Simulation summary

At the r2SCAN-D4//ωB97X-D3(BJ) level, electron-impact ion-pair formation from gas-phase MoF4(NH2) giving MoF3(NH2)⁺ and F⁻ (remark: not checked against measurements) shows a thermochemical reaction threshold ΔE(0 K) of 9.51 eV.

At the ωB97M-V//r2SCAN+rVV10 level, the reaction O-BCl2* + NH3 → O-BCl(NH2)* + HCl (co-reactant's ligand exchange; following O-H* + BCl3 → O-BCl2* + HCl; the grafted B is bonded to one O of the surface) on α-cristobalite SiO2(101) with 4.9 Q3 silanols (single Si-OH) per nm² (1.63 nm² cell) (remark: not checked against measurements; other bonds change too) shows an energy change on going from the separated reactants to the separated products of -0.39 eV.

According to RPBE//rev-vdW-DF2, TiBr4* → TiBr3* + Br* on the Si-terminated C54-TiSi2(111) surface (remark: this method puts whole depositions too far uphill) has a reaction energy at infinite separation of the adsorbed species of -0.25 eV.

According to DD-RSH-CAM, the point defect Ti_i in 4H-SiC (remark: a lower state may be missing; this method missed its lab check) has an upper limit of the stable charge-state range of 4 e.

At the rev-vdW-DF2 level, Ru(10-11) with adsorbed NH2NH (remark: this method missed its lab check) shows an E_f (vs. NH3(g), H2(g)) of -0.15 eV.

According to r2SCAN ΔSCF, an O atom (neighbours Ga at 1.85 Å (which has 4 O), Zn at 2.02 Å (4 O), Zn at 2.03 Å (4 O), Zn at 2.20 Å (4 O); 2.89 Å from the defect) at an O vacancy (charge 0; the missing O was bonded to 2 Ga and 1 Zn; nearest metals Ga at 1.5 Å, Ga at 1.6 Å, Zn at 2.0 Å, Zn at 2.7 Å and Zn at 3.6 Å) in amorphous Ga-Zn oxide (Ga:Zn = 1:2) (remark: not checked against measurements; a learned potential made the glass) has an O 1s binding energy relative to the average for oxygen in the defect-free film of 0.09 eV.

At the r2SCAN+rVV10 level, La-doped wurtzite AlN with La on 25% of cation sites, confined to alternate (0001) planes (stress-free, Al36La12N48 cell) shows an effective coordination number of aluminum of 3.8, a mean bond distance of Al to its bonded neighbours of 1.934 Å, an effective coordination number of lanthanum of 3.9, a mean bond distance of La to its bonded neighbours of 2.297 Å, an effective coordination number of nitrogen of 3.3 and a mean bond distance of N to its bonded neighbours of 1.958 Å.

According to ωB97M-V/C-PCM//B3LYP-D4, the aqueous cleavage of the B-O bond of B(OH)F-OSi(OH)3 (a cluster model of borosilicate glass) by water (helped by H3PO4) (3 further explicit waters, etchant at 1 mol/L, associative path) (remark: this method missed its lab check; in ωB97M-V/SMD it lies below a neighboring minimum, so is no barrier from that side) has a Gibbs free energy of the second transition state (H transfer) relative to the separated reactants at 25 °C of 11.1 kJ/mol.

At the ωB97X-D3(BJ) level, gaseous TaCl2I⁺ (doublet, cation of: dichloroiodotantalum) shows a Hirshfeld atomic charge of Ta of 0.71 e, a Hirshfeld atomic charge of each Cl of 0.04 e, a Hirshfeld atomic charge of I of 0.21 e, an unpaired spin population on tantalum from Hirshfeld analysis of 1.00, a Hirshfeld spin population ρ_spin of each Cl of 0.01 and an unpaired spin population on iodine from Hirshfeld analysis of -0.01.

At the r2SCAN+rVV10 level, a vacuum-separated HfO2 (110) slab containing 3 cation planes and constructed from the cubic structure (space group Fm-3m) (bare, held to its symmetry) (remark: this method missed its lab check; keeps its phase only while its symmetry is held) shows a (d_1,2 − d_bulk)/d_bulk for cation planes numbered from the surface (mean over both sides of the slab) of -9.2 %.

At the scalar-relativistic CCSD(T) level, an isolated pair of neutral S and Fe atoms (lowest electronic state found, spin-unrestricted) (remark: unlike r2SCAN's) shows an excess of α over β electrons at an interatomic distance of 1.2 Å of 0.00, an excess of α over β electrons at an interatomic distance of 1.3 Å of 2 and an excess of α over β electrons at an interatomic distance of 1.4 Å of 2.

At the CCSD(T)//PBE0-D3(BJ) level, the gas-phase reaction GaH2(CF3) → GaH2 + CF3 (remark: not checked against measurements) shows a BDE at 298 K of 312.2 kJ/mol.

According to r2SCAN, polar orthorhombic (Pca21) HfO2 with C on 3.12% of the cation sites (stress-free, one quasi-random Hf31CO64 cell) (remark: not checked against measurements) has an a-axis length of 5.246 Å, a b-axis lattice parameter of 5.036 Å and a c of 5.062 Å.

According to LAK on r2SCAN geometries, a Ga atom (bonded to 4 O; 3.48 Å from the defect) at interstitial H (charge -1; as H on metal; nearest metals Ga at 1.5 Å, Ga at 1.8 Å, Ga at 3.0 Å, Ga at 3.1 Å and Ga at 3.2 Å) in non-crystalline Ga-Zn oxide of metal composition Ga:Zn = 5:1 (remark: such values missed their lab check; a learned potential made the glass; usually not the lowest form at this charge) has a ⁷¹Ga NMR quadrupolar coupling parameter C_Q of 14.0 MHz.

At the HSE06 ΔSCF on r2SCAN+rVV10 geometries level, a surface Si atom (bonded to 3 Si, and to C of the adsorbate; 1.9 Å below the adsorbate-free surface's top heavy atom) beside reacted InMe3 (split into C2H6ClIn (with Cl from the slab, with no bond to the surface) and CH3 (on Si)) on Si(100)-(2×1), with one Cl on each dimer atom (coverage 0.85 per nm²) (remark: its lab check passed, but had no case like this; other products may be lower) shows a BE(Si 2p3/2) relative to E_vac of the surface prior to adsorption (single-line experimental calibration) of 105.27 eV and a Si 2p3/2 relative binding energy (substrate line set to zero) of 0.20 eV.

At the rev-vdW-DF2 level, an antiparallel bilayer of SnSe2 in AbC AcB stacking (at +2% biaxial strain, sites lettered from the bottom, anions in capitals) (remark: not checked against measurements; sensitive to the choice of valence shells) shows an interlayer separation measured between the facing planes of atoms of 2.790 Å.

At the r2SCAN+SOC level, HfNi4P2 in P42/mnm (r2SCAN structure) shows a ballistic conductance per unit area across the (001) plane of 0.660 ×10¹⁵ S/m², a ballistic conductance per unit area across the (100) plane of 0.565 ×10¹⁵ S/m², a ballistic conductance per unit area across the (110) plane of 0.584 ×10¹⁵ S/m², a ballistic conductance per unit area across the (101) plane of 0.643 ×10¹⁵ S/m² and a ballistic conductance per unit area across the (111) plane of 0.630 ×10¹⁵ S/m².

At the HSE06 ΔSCF level, a Ge atom (bonded to 3 Si at 2.38 to 2.39 Å and 1 Ge at 2.45 Å; 2.5 Å into the Si0.5Ge0.5 from the interface) in a stack of SiO2 on relaxed Si0.5Ge0.5(001) (remark: atoms' shifts narrowly missed their lab check; one small model of the interface; the alloy is an ordered stand-in) shows a core-level shift (CLS) of Ge 2p from its mean binding energy at interior sites of the Si0.5Ge0.5 of -0.16 eV.

According to optB88-vdW//rev-vdW-DF2, the dissociation of adsorbed CH3CH(CH3)NC(CH3)N into adsorbed CH3CH(CH2)NC(CH3)N and H on the Al/Co-terminated CoAl(110) surface (remark: not checked against measurements) has a reaction energy at infinite separation of the adsorbed species of -0.23 eV.

At the ωB97M(2) with measured sublimation enthalpies level, the reaction 2/3 AlH3(N(CH3)3)(g) + 1/2 [CoCl2]2(g) → Co(s) + 2/3 AlCl3(g) + 2/3 N(CH3)3(g) + H2(g) (remark: the same calculation in ωB97M-V missed its lab check) shows an enthalpy of reaction at 298 K of -2.12 eV.

At the PBEsol on HSE06 geometries level, the (H_i–V_Zn) defect complex in InGaZnO4 in P2/m (Ga and Zn ordered in rows, charge 0, spin 1/2, about C1 symmetry, nucleus: O with 1 Ga at 1.94 Å and 3 In at 2.21 to 2.23 Å, 2.67 Å from the atom with the most spin) (remark: this charge is never the stable one) shows a ¹⁷O isotropic hyperfine coupling constant of -0.66 MHz, a ¹⁷O dipolar hyperfine coupling T (A∥ = a_iso + 2T) of -7.21 MHz, a ¹⁷O quadrupolar coupling constant CQ of -1.23 MHz and a net spin within the atom's Voronoi cell of 0.043 electrons.

According to r2SCAN, an In atom (neighbours O at 2.04, 2.10, 2.14, 2.15 and 2.23 Å; nearest metal Ga at 3.01 Å; 4.62 Å from the defect) at an O vacancy (charge +1; the missing O was bonded to 1 In and 2 Ga; nearest metals Ga at 1.8 Å, Ga at 1.8 Å, In at 2.5 Å, Ga at 3.0 Å and Zn at 3.2 Å) in amorphous In-Ga-Zn oxide (In:Ga:Zn = 1:3:2) (remark: a learned potential made the glass; this form is never the stable one in HSE06) has a local s spin magnetization inside the PAW sphere of 0.001 electrons, an atomic p spin population (PAW sphere) of 0.001 electrons and a net spin of d character in the atom's projector augmented-wave sphere of 0.001 electrons.

According to RPBE//rev-vdW-DF2, the reaction Al(acac)(CH3)2* → Al(acac)(CH3)* + CH3* on Al/Rh-terminated RhAl(110) (acac: acetylacetonate) (remark: the saddle has no imaginary mode on a rigid slab; an earlier saddle may be higher) has a TS energy vs. gas-phase reactant of 1.07 eV.

At the r2SCAN ΔSCF level, the (N_i–H_i) defect complex in wurtzite GaN (charge 0, atom: N with 1 N at 1.44 Å and 2 Ga at 1.86 Å, bonded to the defect's own N) (remark: such values missed their lab check) shows a ΔEB(N 1s) relative to the perfect crystal of -0.07 eV, a N 1s initial-state CLS vs. defect-free bulk of -0.48 eV and a final-state contribution to the N 1s core-level shift relative to the perfect crystal of 0.41 eV.